YInSi2O7 (space group C2) was studied in DFT-HSE06 (remark: doubtful: it includes the strain energy of another functional's geometry), where its mixing enthalpy with respect to C2/m In2Si2O7 and C2/m Y2Si2O7 equals 5.824 meV/atom.